DFT results

Cs2Li2HfTe4 (C222) | r2SCAN+rVV10 shifted to the HSE06 gap | theoretical onset energy in excess of the band gap Eg: 0.59 eV | direct-transition absorption onset at α = 10 × 10⁴ cm⁻¹: 3.25 eV | α_dir(589 nm): 0.00 per μm | ideal solar cell efficiency for a 0.5 μm thick absorber with direct absorption only: 4.5 %